First-principles data

When LaIrCuGa5 (Imm2) is calculated with r²SCAN, the resistivity–mean free path product along the worst axis is 22.8 ×10⁻¹⁶ Ω m².
We ran r²SCAN on MgHfAgIn (P4mm) and found that its resistivity–mean free path product along the worst axis is 14.3 ×10⁻¹⁶ Ω m².
We ran r²SCAN on V6W3Mo (P2_1/m) and found that its resistivity–mean free path product along the worst axis is 10.3 ×10⁻¹⁶ Ω m² and its spin polarization of the current is 25 %.
When Pd5Al2 (Ibam) is calculated with r²SCAN, the resistivity–mean free path product along the worst axis is 17.6 ×10⁻¹⁶ Ω m².
When SrMgCu (Immm) is calculated with r²SCAN, the resistivity–mean free path product along the worst axis is 26.3 ×10⁻¹⁶ Ω m².
When LaMg5Zn2 (Immm) is calculated with r²SCAN, the resistivity–mean free path product along the worst axis is 19.3 ×10⁻¹⁶ Ω m².
We ran r²SCAN on Pd6SnSb (P4/mmm) and found that its resistivity–mean free path product along the worst axis is 24.6 ×10⁻¹⁶ Ω m².
We ran r²SCAN+rVV10 on Y2InSe (R-3m) and found that its resistivity–mean free path product along the worst axis is 22.0 ×10⁻¹⁶ Ω m².
We ran r²SCAN on Sr2Zn3In6 (P-62m) and found that its resistivity–mean free path product along the worst axis is 44.5 ×10⁻¹⁶ Ω m².
We ran r²SCAN on Lu4Ni13C4 (Cmmm) and found that its resistivity–mean free path product along the worst axis is 28.2 ×10⁻¹⁶ Ω m².
We ran r²SCAN on Ca2Rh3Si (P63/mmc) and found that its resistivity–mean free path product along the worst axis is 19.8 ×10⁻¹⁶ Ω m².
We ran r²SCAN on TiNbSi2P2 (P4mm) and found that its resistivity–mean free path product along the worst axis is 59.7 ×10⁻¹⁶ Ω m².
When W2Zn9Ga3 (P-3m1) is calculated with r²SCAN, the resistivity–mean free path product along the worst axis is 19.7 ×10⁻¹⁶ Ω m².
When TmPdGa (Pnma) is calculated with r²SCAN, the resistivity–mean free path product along the worst axis is 23.7 ×10⁻¹⁶ Ω m².
We ran r²SCAN on Sr4Au3Ge (Pmm2) and found that its resistivity–mean free path product along the worst axis is 41.6 ×10⁻¹⁶ Ω m².
We ran r²SCAN on YMgNi (Pmma) and found that its resistivity–mean free path product along the worst axis is 34.0 ×10⁻¹⁶ Ω m².
We ran r²SCAN on Hf3MoC4 (R-3m) and found that its resistivity–mean free path product along the worst axis is 32.3 ×10⁻¹⁶ Ω m².
We ran r²SCAN on Nb5Mo4Rh (P4/mmm) and found that its resistivity–mean free path product along the worst axis is 18.0 ×10⁻¹⁶ Ω m².
We ran r²SCAN on Sc2Fe2C3 (C2/m) and found that its resistivity–mean free path product along the worst axis is 78.0 ×10⁻¹⁶ Ω m².
We ran r²SCAN on K8Au2OSe (Cmmm) and found that its resistivity–mean free path product along the worst axis is 167 ×10⁻¹⁶ Ω m².
We ran r²SCAN on Hf2VPtN (P4/mmm) and found that its resistivity–mean free path product along the worst axis is 125 ×10⁻¹⁶ Ω m².
We ran r²SCAN on HfZr2TiN (P4/mmm) and found that its resistivity–mean free path product along the worst axis is 13.1 ×10⁻¹⁶ Ω m².
When CaPd3As (Imma) is calculated with r²SCAN, the resistivity–mean free path product along the worst axis is 24.9 ×10⁻¹⁶ Ω m².
We ran r²SCAN on Ti6CS2 (C2/m) and found that its resistivity–mean free path product along the worst axis is 26.7 ×10⁻¹⁶ Ω m².